[PBEsol] ordered Pd4Te0.5S0.5 in P-4: K0 = 167 GPa
[PBEsol] RbCdIrCl6 in C2: atomic volume = 29.2 Å^3/atom
[HSE06+D3(BJ)] ordered SnS0.5Se1.5 in P3m1, Sn-site Al (site 1 of 4), sublattice concentration 1/12: computed largest gap near EF = 0.949 eV, computed energy of the lowest unoccupied state relative to the highest occupied state = 0.000 eV
[PBEsol] MgNiP in P63/mmc, B substituting for P, 1 in 8: mean density of states in a window of roughly ±0.4 eV centred on EF = 0.450 states/eV per atom
[HSE06] rock salt tantalum(IV) carbide in Fm-3m, C-site Ge, sublattice concentration 1/27: substitution energy = 4.50 eV
[PET-OMAD-S (machine-learned potential)] Sc2SbS in R3m: atomic volume = 20.4 Å^3/atom
[N12] Zn2Hg3MgS6 in Cm, neutral vacancy on the S sublattice (next to 3 Hg and 1 Zn), supercell size: 36 atoms, reference: pure elements (remark: doubtful: it includes the strain energy of another functional's geometry): defect formation enthalpy ΔHf = 1.55 eV
[SCAN0] ZnCd2SeTe2 in P3m1, Se-site Cl (next to 3 Cd and 1 Zn), sublattice concentration 1/6: computed largest gap near EF = 0.873 eV, computed energy of the lowest unoccupied state relative to the highest occupied state = 0.000 eV
[TM] Sr3SbO6 in R-3, Sr-site Y (site 1 of 2), sublattice concentration 1/12: mean density of states in a window of roughly ±0.4 eV centred on EF = 0.721 states/eV per atom
[r²SCAN+rVV10] laitakarite (Bi4Se3), Bi-site Cr (6-fold site), sublattice concentration 1/16 (remark: doubtful: the moment doesn't fit the electron count, so bands are partly filled on this k-mesh): computed energy of the lowest unoccupied state relative to the highest occupied state = 0.000 eV
[PBEsol] In3PtSc4 in P4/mmm, (110) slab, thickness t = 6.8 Å (remark: doubtful): mean density of states in a window of roughly ±0.2 eV centred on EF = 0.879 states/eV per atom
[AM05] ScMnAsO in P4/nmm, Cd substituting for Sc, 1 in 8: mean density of states in a window of roughly ±0.4 eV centred on EF = 0.401 states/eV per atom, electron spin polarization in an energy window around EF = -40.08 %, cell spin magnetic moment = 13.14 μ_B, largest on-site spin moment = 1.819 μ_B
[PET-MAD-S 1.6 (machine-learned potential)] NbScGe in I4/mmm: formation energy per atom = -0.73 eV atom⁻¹
[HISS] AlAgCo2 in P-6m2: computed bandgap = 0.00 eV
[HSE06] uranium dinitride in Fm-3m: cell parameter a = 5.215 Å, calculated density = 12.46 g/cm3, mean distance to the closest neighbouring atom = 2.258 Å, minimum nearest-neighbour distance = 2.258 Å; vs measured: a = 5.32 Å (cF12), density = 11.73 g/cm³ (cubic, theoretical density)
[r2SCAN] Ga2In2Mg in P4/mbm, (100) slab, thickness t = 3.6 Å: mean density of states in a window of roughly ±0.2 eV centred on EF = 0.379 states/eV per atom